DFT results

With r2SCAN with independent particles and HSE06's gap, at long wavelengths, we obtain for rhombohedral KSb(PO4)2 [R-3, rhombohedral] a Δn(ω→0) in the IPA of 0.048 and an index of refraction n(λ → ∞) at the independent-particle level of 1.62.